Computed values

crystal  space group  functional  abs. cross section per particle volume (small sphere in water, 400–700 nm) [μm²/μm³]  abs. cross section per particle volume (small sphere in water, 700–1350 nm) [μm²/μm³]
PtHg2  P4/mmm  DFT-r2SCAN  29  6.7
LaMg2Ag4  I4/mmm  DFT-r2SCAN  25  4.7
SrPdO(PO4)  C2/c  DFT-r2SCAN  10  9.9
Fe5Ge  P-3m1  DFT-r2SCAN  16  4.9
Sc8Ge3BiTe4  R-3m  DFT-r2SCAN  14  4.0
MgTiCu4Zn2  P4/mmm  DFT-r2SCAN  13  6.1
Mg2Ni3Sb  R-3m  DFT-r2SCAN  19  5.1
Lu5Tl3  P63/mcm  DFT-r2SCAN  20  5.4
Ni6In2C  P4/mmm  DFT-r2SCAN  22  5.7
Cu3TiTe2Se2  Cmm2  DFT-r2SCAN  9.8  7.8
Ca2Pt3InGa4  P-4m2  DFT-r2SCAN  27  4.5
RuIr3Si2  Pmc21  DFT-r2SCAN  11  3.8